Relaxed structures from a DFT study of randomly placed Ge atoms on W sites in W (Im-3m); 3.0 per 100 lattice sites

They can include metastable forms, forms that only their symmetry keeps from distorting, and reference structures, such as a clean host or a free molecule. Many lattices were held, and may come from another functional. Learned potentials proposed many of the starting structures, and made any amorphous part.

A periodic cell (6 Ge and 194 W atoms), relaxed in PBEsol with the lattice free:
200
Lattice="-3.1375 -6.2835 -12.572 3.135 -12.5707 6.2884 -14.146 -1.5769 4.7244" pbc="T T T"
W -4.716 -7.862 -10.997
W -6.289 -9.429 -9.43
W -3.144 -9.428 -9.422
W -6.28 -6.284 -9.423
W -3.134 -6.284 -9.432
W -1.576 -14.142 -7.855
W -4.72 -11.003 -7.854
W -1.569 -10.998 -7.867
W -7.859 -7.856 -7.856
W -4.72 -7.861 -7.856
W -1.573 -7.853 -7.852
W -4.712 -4.714 -7.854
W -7.856 -10.995 -7.845
W -14.149 -7.859 -7.84
W -10.993 -7.861 -7.848
W -6.287 -15.713 -6.279
W -3.148 -15.713 -6.284
W -12.577 -12.576 -6.272
W -9.444 -12.585 -6.297
W -6.276 -12.587 -6.29
W -3.138 -12.571 -6.281
W -15.716 -9.435 -6.272
W -12.579 -9.427 -6.289
W -9.448 -9.419 -6.291
W -6.278 -9.416 -6.296
W -3.141 -9.43 -6.282
W -12.569 -6.282 -6.277
W -9.435 -6.289 -6.282
W -6.293 -6.283 -6.28
W -3.145 -6.288 -6.282
W -7.857 -17.283 -4.722
W -4.715 -17.282 -4.708
W -1.57 -17.289 -4.712
W -14.143 -14.147 -4.699
W -11.002 -14.145 -4.716
W -7.861 -14.143 -4.708
W -4.718 -14.141 -4.714
W -1.565 -14.141 -4.707
W -14.137 -11.004 -4.699
W -10.988 -11.005 -4.699
Ge -7.864 -11.002 -4.709
W -4.733 -10.997 -4.704
W -1.581 -10.997 -4.714
W -14.14 -7.866 -4.706
W -10.998 -7.865 -4.711
W -7.86 -7.867 -4.707
W -4.714 -7.855 -4.713
W -1.568 -7.853 -4.706
W -7.852 -4.711 -4.711
W -4.713 -4.713 -4.709
W -1.567 -4.713 -4.719
W -9.438 -18.853 -3.129
W -6.281 -18.84 -3.128
W -12.571 -15.719 -3.137
W -9.432 -15.722 -3.121
W -6.292 -15.711 -3.135
W -3.151 -15.709 -3.137
W -0.007 -15.711 -3.141
W -12.574 -12.579 -3.13
W -9.442 -12.588 -3.124
W -6.28 -12.586 -3.126
W -3.144 -12.569 -3.141
W -0.008 -12.569 -3.142
W -12.576 -9.436 -3.146
W -9.442 -9.414 -3.12
W -6.275 -9.42 -3.129
W -3.138 -9.427 -3.141
W -15.712 -6.287 -3.141
W -12.57 -6.292 -3.126
W -9.432 -6.278 -3.142
W -6.292 -6.282 -3.13
W -3.151 -6.29 -3.138
W -6.286 -3.149 -3.141
W -3.15 -3.143 -3.138
W -14.146 -17.289 -1.562
W -11.012 -17.296 -1.579
W -7.849 -17.296 -1.58
W -4.719 -17.287 -1.569
W -14.144 -14.146 -1.56
W -11.009 -14.131 -1.58
W -7.845 -14.129 -1.576
W -4.716 -14.143 -1.568
W -1.58 -14.14 -1.565
W -14.143 -11.005 -1.56
W -11 -10.996 -1.563
W -7.86 -10.996 -1.579
W -4.72 -11.002 -1.553
W -1.571 -11.001 -1.568
W -14.141 -7.861 -1.572
W -10.996 -7.854 -1.572
W -7.861 -7.859 -1.559
W -4.72 -7.859 -1.573
W -1.579 -7.86 -1.566
W -14.136 -4.719 -1.562
W -10.994 -4.711 -1.566
W -7.861 -4.715 -1.568
W -4.714 -4.711 -1.563
W -1.562 -4.718 -1.57
W -1.563 -1.572 -1.57
W -12.57 -18.867 0.008
W -12.56 -15.721 0.013
Ge -9.427 -15.71 0.002
W -6.307 -15.722 0.004
W -3.154 -15.718 0.008
W 0 -15.713 0.005
W -12.574 -12.574 0.011
W -9.436 -12.586 0.013
W -6.306 -12.586 -0.003
W -3.138 -12.582 -0.009
W 0.003 -12.57 -0.001
W -12.572 -9.428 0.008
W -9.438 -9.437 0.012
W -6.308 -9.412 -0.003
W -3.136 -9.412 -0.011
W 0 -9.43 0.001
W -12.567 -6.284 0.026
W -9.431 -6.295 0.005
W -6.294 -6.282 0.008
W -3.155 -6.28 0.006
W -0.017 -6.299 0.014
W -9.437 -3.153 0.005
W -6.281 -3.143 -0.009
W -3.146 -3.142 0.005
W -0.021 -3.134 0.016
Ge -7.817 -1.525 1.542
W -11.014 -17.304 1.589
W -7.849 -17.301 1.592
W -11.016 -14.134 1.592
W -7.846 -14.13 1.594
W -4.717 -14.127 1.58
W -1.574 -14.141 1.574
W 1.57 -14.143 1.578
W -14.145 -11.009 1.583
W -10.993 -11.003 1.581
W -7.848 -10.995 1.574
Ge -4.727 -11.002 1.577
W -1.59 -10.996 1.577
W 1.562 -11.002 1.57
W -14.157 -7.871 1.571
W -10.989 -7.876 1.564
W -7.857 -7.856 1.583
W -4.718 -7.868 1.573
W -1.574 -7.853 1.573
W -14.16 -4.708 1.568
W -10.998 -4.713 1.56
W -7.853 -4.717 1.574
W -4.717 -4.724 1.585
W -1.577 -4.715 1.572
W -4.718 -1.571 1.569
W -9.43 -15.717 3.142
W -12.572 -12.568 3.15
W 0 -12.575 3.145
W -9.441 -9.421 3.148
W 0.004 -9.429 3.142
W -6.305 -6.283 3.144
W -3.153 -6.281 3.144
W -6.29 -3.147 3.145
W -12.578 -15.716 3.16
W -6.294 -15.718 3.154
W -9.435 -12.574 3.157
W -6.307 -12.586 3.154
W -3.139 -12.585 3.156
W -12.58 -9.424 3.153
W -6.309 -9.418 3.167
W -3.136 -9.415 3.162
Ge -12.565 -6.282 3.153
W -9.447 -6.284 3.153
W -0.01 -6.288 3.153
W -12.567 -3.163 3.156
Ge -9.473 -3.195 3.198
W -11 -14.149 4.73
W -7.857 -14.143 4.725
W -4.719 -14.14 4.722
W -1.579 -14.139 4.713
W -11.002 -11.012 4.721
W -7.859 -11.004 4.725
W -4.72 -10.995 4.705
W -1.576 -10.995 4.719
W 1.568 -11.002 4.715
W -10.988 -7.881 4.739
W -7.852 -7.868 4.725
W -4.722 -7.851 4.719
W -1.583 -7.859 4.714
W -7.852 -4.735 4.739
W -11.012 -4.728 4.759
W -9.438 -15.719 6.292
W -9.435 -12.577 6.302
W -6.294 -12.563 6.285
W 0 -12.57 6.285
W 3.133 -12.568 6.287
W -3.129 -12.549 6.279
W -12.577 -9.433 6.297
W -9.433 -9.434 6.291
W -6.294 -9.429 6.304
W -12.583 -6.294 6.286
W -11.004 -14.146 7.865
W -7.862 -14.137 7.863
W -10.996 -11.006 7.867
W -7.856 -11.003 7.865
W -9.435 -12.587 9.443

A periodic cell (6 Ge and 194 W atoms), relaxed in PBEsol with the lattice free:
200
Lattice="0.0071 -6.2824 -12.5686 -12.5688 -6.2749 3.1455 -6.288 12.5627 -6.2796" pbc="T T T"
W -6.283 6.279 -18.835
W -7.863 4.696 -17.292
W -15.707 0.009 -15.703
W -12.565 0.01 -15.698
W -9.425 0.002 -15.7
W -12.568 3.142 -15.703
W -9.421 3.139 -15.703
W -6.278 3.154 -15.708
Ge -6.281 6.28 -15.705
W -17.263 -1.582 -14.145
W -14.127 -1.569 -14.13
W -10.988 -1.565 -14.131
W -7.838 -1.567 -14.133
Ge -4.714 -1.57 -14.141
W -17.269 1.588 -14.147
W -14.133 1.579 -14.13
W -10.991 1.57 -14.13
W -7.851 1.565 -14.122
W -4.705 1.553 -14.137
W -11.004 4.712 -14.128
W -7.866 4.697 -14.122
W -4.697 4.688 -14.117
W -15.692 -6.263 -12.564
W -12.556 -6.274 -12.561
W -6.292 -3.156 -12.553
W -3.12 -3.16 -12.558
W -15.707 -3.132 -12.557
W -12.567 -3.14 -12.558
W -9.43 -3.137 -12.562
W -15.72 0.002 -12.563
W -12.573 -0.001 -12.558
W -9.427 0.004 -12.565
W -6.29 0.007 -12.564
W -3.126 0.014 -12.551
W -15.708 3.143 -12.559
W -12.562 3.142 -12.558
W -9.42 3.144 -12.565
W -6.28 3.14 -12.572
W -9.425 6.281 -12.559
W -6.278 6.277 -12.572
W -6.282 9.417 -12.562
W -11.004 -7.854 -10.997
W -7.85 -7.852 -10.997
W -14.148 -7.846 -10.992
W -4.712 -7.847 -10.995
W -14.138 -4.706 -11.003
W -11.002 -4.719 -11.008
W -7.838 -4.718 -11.011
W -4.707 -4.705 -10.998
W -1.582 -4.696 -11.012
W -14.135 -1.568 -10.992
W -7.841 -1.557 -11.007
W -4.7 -1.57 -11.016
W -11.005 -1.548 -11.004
W -17.267 1.587 -10.977
W -14.13 1.571 -10.978
W -10.99 1.577 -10.989
W -7.847 1.571 -10.994
W -4.711 1.575 -10.999
W -14.135 4.713 -10.991
W -10.989 4.708 -10.989
W -7.848 4.704 -10.991
W -4.711 4.706 -10.98
W -7.857 7.846 -10.985
W -12.556 -9.416 -9.424
W -9.421 -9.412 -9.422
W -12.561 -6.274 -9.426
W -9.422 -6.266 -9.424
W -6.269 -6.279 -9.429
W -3.122 -6.281 -9.428
W -15.7 -3.126 -9.421
W -12.556 -3.129 -9.42
Ge -9.419 -3.132 -9.427
W -6.29 -3.145 -9.423
W -3.148 -3.141 -9.422
W -15.7 0.006 -9.427
W -12.56 0.01 -9.421
W -9.419 -0.017 -9.432
W -6.259 -0.024 -9.44
W -3.13 -0.003 -9.423
W -15.713 3.143 -9.424
W -12.575 3.145 -9.419
W -9.439 3.143 -9.426
W -6.266 3.143 -9.44
W -12.563 6.28 -9.418
W -9.426 6.284 -9.418
W -6.293 6.279 -9.426
W -6.289 9.417 -9.421
W -14.135 -7.842 -7.852
W -10.992 -7.844 -7.853
W -7.853 -7.849 -7.852
W -14.143 -4.709 -7.85
W -4.709 -4.713 -7.854
W -14.143 -1.566 -7.851
W -4.704 -1.575 -7.865
W -1.569 -1.566 -7.855
Ge -7.809 1.531 -7.898
W -4.718 1.567 -7.857
W -7.845 4.721 -7.855
W -11.001 7.853 -7.851
W -11.01 -4.714 -7.839
W -7.836 -4.712 -7.842
W -1.579 -4.699 -7.843
W -11.004 -1.551 -7.839
W -7.841 -1.553 -7.845
W -17.278 1.573 -7.844
W -14.136 1.572 -7.837
W -10.999 1.576 -7.848
W -17.282 4.713 -7.848
W -14.144 4.716 -7.847
W -11.007 4.72 -7.85
W -4.708 4.709 -7.844
W -7.848 7.852 -7.847
W -12.565 -9.428 -6.281
W -12.566 -6.28 -6.288
W -9.425 -6.277 -6.28
W -6.285 -6.275 -6.283
W -15.701 -3.142 -6.284
W -12.561 -3.136 -6.279
W -9.421 -3.135 -6.296
W -6.276 -3.142 -6.284
W -3.136 -3.139 -6.286
W -15.725 -0.009 -6.292
W -12.558 -0.004 -6.292
W -9.426 0 -6.283
W -6.272 -0.012 -6.277
W -3.139 -0.001 -6.283
W -6.279 3.148 -6.285
W -3.145 3.137 -6.287
W -15.717 3.16 -6.292
W -12.555 3.153 -6.285
W -15.715 6.289 -6.275
W -12.574 6.289 -6.278
W -9.429 6.278 -6.273
W -6.294 6.282 -6.283
W -9.428 9.417 -6.279
W -6.292 9.416 -6.278
Ge -9.464 3.184 -6.228
W -10.992 -7.838 -4.709
W -14.145 -4.696 -4.709
W -10.997 -4.7 -4.705
W -7.855 -4.704 -4.709
W -4.709 -4.71 -4.714
W -14.136 -1.551 -4.712
W -10.995 -1.563 -4.711
W -7.856 -1.566 -4.711
W -4.72 -1.563 -4.718
W -1.571 -1.572 -4.713
W -17.271 1.575 -4.705
Ge -14.141 1.573 -4.703
W -11.018 1.573 -4.696
W -7.858 1.565 -4.702
W -4.715 1.578 -4.713
W -1.576 1.571 -4.712
W -17.284 4.715 -4.71
W -14.147 4.704 -4.699
W -11.021 4.732 -4.684
W -7.851 4.721 -4.694
W -4.715 4.711 -4.705
W -14.146 7.847 -4.704
W -7.855 7.85 -4.702
W -4.713 7.841 -4.711
W -11 7.862 -4.704
W -9.43 -3.132 -3.15
W -3.132 3.128 -3.157
W -6.3 6.301 -3.154
W -12.568 -6.278 -3.145
W -9.42 -6.281 -3.138
W -12.575 -3.138 -3.136
W -6.285 -3.138 -3.142
W -3.14 -3.142 -3.141
W -15.73 -0.008 -3.13
W -12.554 -0.007 -3.126
W -9.422 0.008 -3.138
W -6.29 0.001 -3.14
W -3.148 -0.003 -3.142
W -9.431 3.148 -3.131
W -6.303 3.132 -3.147
W -15.731 3.159 -3.117
W -12.562 3.156 -3.122
W -11.001 -4.705 -1.569
W -7.855 -4.704 -1.569
W -14.149 -1.564 -1.568
W -11.002 -1.56 -1.573
W -7.859 -1.561 -1.572
W -4.708 -1.566 -1.569
W -1.569 -1.572 -1.575
W -14.141 1.576 -1.574
W -11.003 1.576 -1.568
W -7.857 1.576 -1.576
W -4.719 1.585 -1.571
W -1.574 1.57 -1.576
W -12.57 -6.275 0.011
W -12.566 -3.129 0.002
W -9.426 -3.136 0.005
W -6.282 -3.135 0.001
W -9.428 0.007 -0.001
W -6.289 0 -0.001
W -3.147 -0.005 -0.001
W -10.999 -4.705 1.568

A periodic cell (6 Ge and 194 W atoms), relaxed in PBEsol with the lattice free:
200
Lattice="0 12.5662 6.2828 0.0015 6.2828 -12.565 -15.7031 -0.0008 0.0015" pbc="T T T"
W -12.564 6.284 -12.557
W -9.415 6.28 -12.561
W -10.991 7.849 -10.997
W -7.847 7.848 -11
W -14.135 7.852 -11.002
W -4.71 7.861 -10.991
W -1.57 7.868 -10.993
W -12.558 6.28 -9.419
W -9.419 6.28 -9.424
W -6.282 6.27 -9.421
W -3.143 6.268 -9.424
W 0.002 6.286 -9.427
W -12.564 9.422 -9.421
W -9.419 9.423 -9.42
W -6.278 9.42 -9.421
W -3.139 9.41 -9.431
W 0.001 9.421 -9.422
W -15.688 12.556 -9.409
W -6.286 12.568 -9.415
W -3.154 12.554 -9.409
W -11.005 4.722 -7.868
W -7.841 4.724 -7.861
W -14.132 7.851 -7.854
W -10.993 7.853 -7.855
W -7.85 7.856 -7.853
W -1.57 7.855 -7.852
W -14.134 11 -7.857
W -7.849 10.996 -7.858
W -4.708 10.996 -7.859
W -7.849 14.141 -7.853
W -4.71 14.135 -7.859
W -1.567 14.139 -7.871
W -14.135 4.706 -7.848
W -4.718 4.725 -7.844
W -1.557 4.722 -7.846
W -4.712 7.859 -7.849
W -10.992 10.993 -7.847
W -1.574 10.996 -7.848
W -14.131 14.142 -7.849
W -10.988 14.135 -7.846
W -12.546 3.141 -6.285
W -12.566 6.279 -6.278
W -9.413 6.271 -6.281
W -6.275 6.275 -6.283
W -3.139 6.283 -6.283
W -0.004 6.279 -6.286
W -12.559 9.424 -6.278
W -9.417 9.417 -6.276
W -6.279 9.417 -6.278
W -3.141 9.428 -6.283
W -0.003 9.422 -6.282
W -12.564 12.567 -6.283
W -9.418 12.564 -6.282
W -6.278 12.568 -6.263
W -3.141 12.565 -6.276
W -0.003 12.565 -6.273
W -12.563 15.706 -6.278
W -9.418 15.704 -6.266
W -6.278 15.71 -6.287
W -3.141 15.705 -6.265
W 0 15.71 -6.282
W -14.134 4.711 -4.709
W -11.005 4.715 -4.695
W -7.836 4.725 -4.699
W -4.72 4.723 -4.717
W -1.555 4.726 -4.717
W -14.131 7.849 -4.706
W -4.71 7.848 -4.713
W -10.99 7.859 -4.712
W -7.849 7.852 -4.707
W -1.572 7.86 -4.701
W -14.134 10.996 -4.711
W -10.994 10.996 -4.699
W -7.864 10.982 -4.722
W -4.698 10.977 -4.724
W -1.567 10.992 -4.711
W -14.124 14.133 -4.708
W -10.995 14.136 -4.71
W -7.865 14.149 -4.725
W -4.709 14.14 -4.739
W -1.552 14.124 -4.735
W -14.125 17.275 -4.71
W -10.988 17.273 -4.723
W -7.854 17.279 -4.713
W -4.724 17.296 -4.723
W -1.556 17.295 -4.726
W -9.409 3.144 -3.157
W 0.002 6.281 -3.152
W -12.571 3.144 -3.144
W -6.266 3.137 -3.143
Ge -3.139 3.145 -3.138
W -0.016 3.139 -3.139
W -12.562 6.281 -3.14
W -9.422 6.284 -3.139
W -6.281 6.287 -3.146
W -3.144 6.265 -3.147
W -15.701 9.423 -3.143
W -12.565 9.424 -3.141
W -9.42 9.424 -3.143
W -6.283 9.436 -3.132
W -3.141 9.425 -3.145
W -12.551 12.569 -3.144
W -9.4 12.564 -3.145
Ge -6.286 12.577 -3.131
W -3.156 12.584 -3.137
W -0.006 12.563 -3.132
W -12.571 15.706 -3.141
W -9.411 15.704 -3.121
W -6.26 15.689 -3.143
Ge -3.141 15.705 -3.14
W -0.017 15.706 -3.144
W -14.125 1.57 -1.578
W -10.993 1.572 -1.57
W -7.856 1.57 -1.571
W -4.725 1.557 -1.56
W -1.554 1.557 -1.557
W -14.127 4.715 -1.57
W -10.993 4.712 -1.565
W -7.854 4.712 -1.566
W -4.727 4.729 -1.556
W -1.557 4.73 -1.555
W -7.851 7.848 -1.569
W -14.132 7.856 -1.564
W -10.989 7.852 -1.572
W -4.71 7.856 -1.569
W -1.569 7.864 -1.555
W -14.135 10.997 -1.567
W -10.998 10.99 -1.554
W -7.862 10.98 -1.558
W -4.695 10.979 -1.553
W -1.568 10.996 -1.571
W -14.132 14.13 -1.568
W -11.006 14.123 -1.579
W -7.852 14.137 -1.568
W -1.552 14.124 -1.562
W -4.708 14.134 -1.549
W -6.28 0.001 -0.002
W -12.564 3.143 0
W -9.422 3.14 -0.01
W -6.279 3.142 0.001
W -3.141 3.137 -0.014
W 0 3.135 0.001
W -15.691 6.273 -0.013
W -12.559 6.279 -0.002
W -9.418 6.282 0.001
W -6.285 6.286 -0.004
W -3.153 6.274 -0.014
W -15.696 9.441 -0.013
W -12.569 9.41 -0.011
W -9.403 9.418 -0.015
W -6.28 9.43 0.003
W -3.156 9.44 -0.012
W -12.578 12.575 -0.01
W -9.404 12.586 -0.01
W -6.271 12.568 -0.011
W -3.142 12.569 0.002
W -0.007 12.573 0.005
W -15.695 15.705 0.002
Ge -9.413 15.699 -0.002
W -6.298 15.704 0
W -3.15 15.706 -0.001
W -14.135 4.713 1.567
W -10.992 4.719 1.573
W -7.849 4.709 1.568
W -4.711 4.715 1.576
W -1.571 4.727 1.578
W -14.151 7.856 1.576
W -11.002 7.873 1.574
W -7.842 7.855 1.574
W -4.694 7.856 1.571
Ge -1.572 7.855 1.568
W -14.114 11 1.572
Ge -10.985 10.994 1.567
W -7.868 10.996 1.578
W -4.722 10.994 1.575
W -1.564 10.979 1.567
W -14.133 14.138 1.567
W -11.004 14.109 1.584
W -7.845 14.129 1.582
W -4.719 14.126 1.568
W -1.558 14.115 1.562
W -12.557 6.278 3.14
W -9.421 6.279 3.142
W -6.281 9.426 3.144
W -6.277 12.564 3.133
W -3.143 12.587 3.141
W -0.003 12.569 3.142
W -15.696 9.437 3.152
W -12.572 9.41 3.154
W -9.407 9.409 3.156
W -3.154 9.451 3.163
W -12.576 12.576 3.154
W -9.411 12.578 3.155
W -14.139 10.994 4.712
W -10.994 10.999 4.695
W -7.847 10.998 4.716
W -4.71 10.987 4.71
W -1.57 10.994 4.707
W -3.14 12.561 6.281
W -0.004 12.564 6.28
